formula  system  theory  remark  result
Ca/Ta co-substituted HfO<sub>2</sub> (monoclinic, P21/c) with cation fractions of 6.25% and 12.5%, respectively  fully relaxed, single Hf<sub>26</sub>Ta<sub>4</sub>Ca<sub>2</sub>O<sub>64</sub> SQS  HSE06 on r2SCAN+rVV10 geometries  not checked against measurements  energy relative to the polar Pca21 phase -82.4 meV per formula unit
rhombohedral MoS<sub>2</sub>  molybdenum-site lithium (LiMo)  r2SCAN+rVV10 with HSE06 band edges  -  transition level above valence band (0/-1) 0.27 eV; transition level below conduction band (0/-1) 1.16 eV; transition level above valence band (-1/-2) 0.88 eV; transition level below conduction band (-1/-2) 0.55 eV
alpha-Al<sub>2</sub>O<sub>3</sub>  silicon-silicon pair (SiAl–SiAl), charge +1, spin 1/2, about C1 symmetry, nucleus: O with 3 Al at 1.81 to 1.91 Å, 2.29 Å from the atom with the most spin  HSE  this charge is never the stable one  principal ¹⁷O hyperfine value (smallest in size) -91.2 MHz; principal ¹⁷O hyperfine value (middle in size) -91.3 MHz; principal ¹⁷O hyperfine value (largest in size) -131 MHz; core-polarization part of the isotropic ¹⁷O hyperfine coupling 9.11 MHz
amorphous SiO<sub>2</sub> bearing 2.1 trimethylsiloxy (OSiMe3) groups and 2.1 OH per nm²  C atom (in C5H8O2; bonded to H and 2 C) of reacted acetylacetone (enol) (turned into C6H11O2 (with CH3 from the slab, on Si)), adsorption density 0.69 nm⁻²  PBEsol ΔSCF on r2SCAN+rVV10 geometries  its lab check passed, but had no case like this; one small patch, and a learned potential made the glass; the surface is metastable, as it has a lower form; other products may be lower  core-level C 1s binding energy (from the vacuum level of the adsorbate-free surface, calibrated to one measured line) 288.79 eV
a single Ag adatom at a B step (with a triangular microfacet) of Zn(0001)  -  transition-state theory on PBEsol with r2SCAN+rVV10's prefactor  the same calculation in r2SCAN+rVV10 missed its lab check on barriers; only a scale, as the barrier is under 3 kT  rate per path of hopping on the terrace (25 °C) 8.8e+11 s⁻¹; rate per path of hopping on the terrace (100 °C) 9.5e+11 s⁻¹; rate per path of hopping on the terrace (250 °C) 1e+12 s⁻¹; rate per path of hopping on the terrace (400 °C) 1.1e+12 s⁻¹
As vacancy near the pseudomorphic In<sub>0.5</sub>Ga<sub>0.5</sub>P/GaAs(001) interface  interface 1, 7.7 Å into GaAs, 4×Ga coordination  TASK  one site in one model; a metastable level in HSE06; the same calculation in HSE06 missed its lab check  transition level above valence band of GaAs (+1/0) 0.66 eV; transition level above valence band of GaAs (0/-1) 0.57 eV
zircon-type HfSiO<sub>4</sub>  boron-nitrogen pair (BSi–NO), charge -1, spin 1/2, about Cs symmetry, nucleus: Si with 4 O at 1.62 to 1.63 Å, 4.12 Å from the atom with the most spin  DD-PBE0 on HSE06 geometries  the isotropic part lacks core polarization  isotropic ²⁹Si hyperfine coupling a 1.00 MHz; axial ²⁹Si hyperfine coupling b (A∥ = a + 2b) -0.20 MHz
single N atom on free-standing 1L h-BN with a single B vacancy rimmed by 3 substitutional O atoms  at its landing spot on the sheet  r2SCAN+rVV10  -  calculated gap between the filled and empty levels at Γ (in a periodic sheet of 71 atoms) 3.18 eV
extra Rh atom in borophosphosilicate glass with 3 B and 2 P per 14 Si  q = +2, midgap Fermi level, mean over the most stable site in each supercell  HSE06 on r2SCAN geometries  not checked against measurements; the glass is a bond-switching model  solution energy (against a free Rh atom) -0.14 eV
H_O (one H in an O vacancy) in amorphous In<sub>2</sub>O<sub>3</sub>, modelled in 150-atom cells  -  HSE  a learned potential made the glass; not checked against measurements; only 5 of 12 sites gave a value; in r2SCAN it would probably ionise first at some sites  standard deviation over sites of the lowest single-hop barrier (charge +1, from H on metal to a hydroxyl) 0.31 eV
hydroxyl-covered wurtzite-type ZnO(0001) bearing 5.6 bridge-bonded OH groups per square nanometer  C atom (in C2H6InO; bonded to 2 H, C and In) of the adsorbed product of the step O-InEt2* + H2O → O-InEt(OH)* + C2H6 (earlier: InEt3 binds at O-H and loses Et as C2H6), adsorption density 0.92 nm⁻²  r2SCAN ΔSCF on r2SCAN+rVV10 geometries  its lab check passed, but had no case like this; the slab has an unscreened polarization field; the slab's own field lowers the top's lines by roughly 0.2 eV against the substrate's; the product may have lower forms  core-level C 1s binding energy (from the vacuum level of the adsorbate-free surface, calibrated to one measured line) 287.73 eV
adsorbed SiHCl<sub>3</sub> on Si-terminated NbSi<sub>2</sub>(10-12) carrying 16.9 pre-adsorbed Nb per nm²  A = 1.53 nm²  rev-vdW-DF2  this method missed its lab check on clean surfaces; the surface itself rearranges; the layer rearranges into a lower form than its reference; an adsorbed state may be short-lived; it may split as it lands; the layer is metastable  adsorption energy (negative if bound) -0.96 eV